Crystal, Case, Method, Remark, Initial-state O 1s core-level shift (CLS) from the mean O binding energy in the defect-free film [eV], Initial-state O 1s core-level shift (CLS) from the same atom's binding energy in the pristine structure [eV]
amorphous In-Zn mixed oxide with a molar In-to-Zn ratio of 2:1, "O atom (bonded to 2 In and 1 Zn; to 2 In and 2 Zn without the defect; 2.88 Å from the defect) at interstitial H (charge +1; as a hydroxyl; nearest metals In at 2.6 Å, In at 2.6 Å, In at 2.7 Å, Zn at 2.8 Å and Zn at 2.9 Å)", DFT-r2SCAN, "not checked against measurements; a learned potential made the glass; without the cell's charged background, about 0.2 eV higher per unit of positive charge; with the core hole its sign may differ", -0.11, 0.02
amorphous Ga-Zn mixed oxide with a molar Ga-to-Zn ratio of 1:1, "O atom (bonded to 2 Ga and 1 Zn; 3.38 Å from the defect) at interstitial H (charge -1; as H on metal; nearest metals Zn at 1.7 Å, Zn at 1.7 Å, Zn at 2.8 Å, Zn at 3.1 Å and Ga at 3.2 Å)", DFT-r2SCAN, "not checked against measurements; a learned potential made the glass; usually not the lowest form at this charge; without the cell's charged background, about 0.2 eV higher per unit of positive charge; with the core hole its sign may differ", 0.01, -0.02
amorphous In-Ga mixed oxide with a molar In-to-Ga ratio of 1:5, "O atom (neighbours Ga at 1.95 Å (which has 4 O), Ga at 1.98 Å (5 O), Ga at 2.01 Å (5 O), Ga at 2.27 Å (5 O); 3.87 Å from the defect) at an O vacancy (charge +2; the missing O was bonded to 1 In and 2 Ga; nearest metals Ga at 2.4 Å, Ga at 2.6 Å, In at 2.6 Å, In at 3.0 Å and Ga at 3.1 Å)", DFT-r2SCAN, "not checked against measurements; a learned potential made the glass; includes a lasting rearrangement of the glass; without the cell's charged background, about 0.2 eV higher per unit of positive charge; with the core hole its sign may differ", 0.11, 0.82
amorphous Ga-Zn mixed oxide with a molar Ga-to-Zn ratio of 5:1, "O atom (bonded to 3 Ga; 3.59 Å from the defect) at interstitial H (charge +1; as a hydroxyl; nearest metals Ga at 2.3 Å, Ga at 2.5 Å, Zn at 2.6 Å, Ga at 2.6 Å and Zn at 3.1 Å)", DFT-r2SCAN, "not checked against measurements; a learned potential made the glass; without the cell's charged background, about 0.2 eV higher per unit of positive charge; with the core hole its sign may differ", -0.50, -0.25
"amorphous multicomponent oxide with In, Ga and Zn cations in a mole ratio of 1:3:2", "O atom (bonded to 1 In and 2 Zn; 3.24 Å from the defect) at interstitial H (charge +1; as a hydroxyl; nearest metals Zn at 2.4 Å, In at 2.5 Å, Zn at 2.6 Å, Ga at 2.8 Å and Zn at 3.5 Å)", DFT-r2SCAN, "not checked against measurements; a learned potential made the glass; without the cell's charged background, about 0.2 eV higher per unit of positive charge; with the core hole its sign may differ", -0.07, 0.17
"amorphous multicomponent oxide with In, Ga and Zn cations in a mole ratio of 10:1:1", "O atom (bonded to 4 In; 3.35 Å from the defect) at an O vacancy holding one H (charge +1; as H on metal; the missing O was bonded to 3 In and 1 Ga; nearest metals Ga at 1.9 Å, In at 2.3 Å, In at 2.5 Å, In at 2.8 Å and In at 3.5 Å)", DFT-r2SCAN, "not checked against measurements; a learned potential made the glass; without the cell's charged background, about 0.2 eV higher per unit of positive charge; with the core hole its sign may differ", 0.37, 0.05
"amorphous multicomponent oxide with In, Ga and Zn cations in a mole ratio of 1:4:1", "O atom (bonded to 3 Ga and 1 Zn; to 2 Ga and 1 Zn without the defect; 3.26 Å from the defect) at an O vacancy holding two H (charge +2; as one H on metal and a hydroxyl; the missing O was bonded to 2 Ga and 1 Zn; nearest metals Ga at 1.8 Å, Ga at 1.9 Å, Zn at 2.6 Å, Ga at 2.9 Å and Ga at 3.7 Å)", DFT-r2SCAN, "not checked against measurements; a learned potential made the glass; without the cell's charged background, about 0.2 eV higher per unit of positive charge; with the core hole its sign may differ", 0.79, 0.31
amorphous In-Ga mixed oxide with a molar In-to-Ga ratio of 2:1, "O atom (bonded to 2 In and 2 Ga; 2.66 Å from the defect) at an O vacancy holding one H (charge +1; as H on metal; the missing O was bonded to 2 In and 1 Ga; nearest metals In at 1.9 Å, Ga at 2.0 Å, In at 2.5 Å, In at 3.4 Å and In at 3.4 Å)", DFT-r2SCAN, "not checked against measurements; a learned potential made the glass; without the cell's charged background, about 0.2 eV higher per unit of positive charge; with the core hole its sign may differ", -0.04, 0.20
"amorphous multicomponent oxide with In, Ga and Zn cations in a mole ratio of 2:3:1", "O atom (neighbours Ga at 1.87 Å (which has 4 O), Ga at 1.88 Å (4 O), Ga at 1.92 Å (4 O); 2.9 Å from the defect) at an O vacancy (charge 0; the missing O was bonded to 1 In and 2 Ga; nearest metals Ga at 1.6 Å, In at 1.7 Å, Ga at 2.8 Å, Ga at 3.2 Å and Ga at 3.6 Å)", DFT-r2SCAN, not checked against measurements; a learned potential made the glass; includes a lasting rearrangement of the glass; with the core hole its sign may differ, 1.10, 0.56
amorphous In-Zn mixed oxide with a molar In-to-Zn ratio of 5:1, "O atom (bonded to 3 In and 1 Zn; 3.90 Å from the defect) at an O vacancy holding two H (charge 0; as two H on metals; the missing O was bonded to 3 In; nearest metals In at 1.8 Å, In at 2.2 Å, In at 2.3 Å, In at 3.1 Å and In at 3.3 Å)", DFT-r2SCAN, not checked against measurements; a learned potential made the glass; includes a lasting rearrangement of the glass; with the core hole its sign may differ, 0.21, 0.09
amorphous In-Ga-Zn oxide (In:Ga:Zn = 2:1:2), "O atom (bonded to 2 Ga and 2 Zn; 3.22 Å from the defect) at an O vacancy holding one H (charge +1; as H on metal; the missing O was bonded to 2 In and 1 Zn; nearest metals In at 2.1 Å, Zn at 2.5 Å, Zn at 2.6 Å, In at 2.7 Å and Zn at 3.2 Å)", DFT-r2SCAN, "not checked against measurements; a learned potential made the glass; without the cell's charged background, about 0.2 eV higher per unit of positive charge; with the core hole its sign may differ", 0.46, 0.11
amorphous Ga-Zn mixed oxide with a molar Ga-to-Zn ratio of 2:1, "O atom (bonded to 2 Ga and 1 Zn; 3.57 Å from the defect) at interstitial H (charge -1; as a hydroxyl; nearest metals Ga at 2.5 Å, Ga at 2.5 Å, Ga at 2.6 Å, Ga at 3.0 Å and Ga at 3.1 Å)", DFT-r2SCAN, "not checked against measurements; a learned potential made the glass; metals trap two of the electrons; includes a lasting rearrangement of the glass; without the cell's charged background, about 0.2 eV higher per unit of positive charge; with the core hole its sign may differ", 0.14, -0.13
amorphous In-Ga mixed oxide with a molar In-to-Ga ratio of 1:2, "O atom (bonded to 1 In and 2 Ga; 2.55 Å from the defect) at interstitial H (charge +1; as a hydroxyl; nearest metals Ga at 2.2 Å, Ga at 2.4 Å, Ga at 2.7 Å, Ga at 2.7 Å and Ga at 2.8 Å)", DFT-r2SCAN, "not checked against measurements; a learned potential made the glass; includes a lasting rearrangement of the glass; without the cell's charged background, about 0.2 eV higher per unit of positive charge; with the core hole its sign may differ", 0.09, 0.07
amorphous In-Ga oxide (In:Ga = 1:1), "O atom (bonded to 2 In and 1 Ga; 2.59 Å from the defect) at an O vacancy holding one H (charge -1; as H on metal; the missing O was bonded to 2 In and 1 Ga; nearest metals Ga at 1.5 Å, In at 1.8 Å, In at 2.3 Å, Ga at 3.0 Å and Ga at 3.3 Å)", DFT-r2SCAN, "not checked against measurements; a learned potential made the glass; it may ionize in a larger cell; metals trap two of the electrons, and in HSE06 such forms are almost never as stable as charge +1; without the cell's charged background, about 0.2 eV higher per unit of positive charge; with the core hole its sign may differ", -0.16, 0.01
non-crystalline InGaZnO4, "O atom (bonded to 1 In and 2 Ga; 3.19 Å from the defect) at interstitial H (charge -1; as a hydroxyl; nearest metals Ga at 2.6 Å, Ga at 2.7 Å, In at 2.9 Å, Ga at 3.0 Å and Ga at 3.4 Å)", DFT-r2SCAN, "not checked against measurements; a learned potential made the glass; metals trap two of the electrons, and in HSE06 such forms are almost never as stable as charge +1; includes a lasting rearrangement of the glass; without the cell's charged background, about 0.2 eV higher per unit of positive charge; with the core hole its sign may differ", 0.34, -0.08
"amorphous multicomponent oxide with In, Ga and Zn cations in a mole ratio of 2:1:3", "O atom (bonded to 1 Ga and 3 Zn; 3.86 Å from the defect) at interstitial H (charge -1; as a hydroxyl; nearest metals Zn at 2.5 Å, In at 2.5 Å, Zn at 2.5 Å, Zn at 2.6 Å and In at 2.7 Å)", DFT-r2SCAN, "not checked against measurements; a learned potential made the glass; it may ionize in a larger cell; metals trap two of the electrons, and in HSE06 such forms are almost never as stable as charge +1; without the cell's charged background, about 0.2 eV higher per unit of positive charge; with the core hole its sign may differ", -0.24, -0.20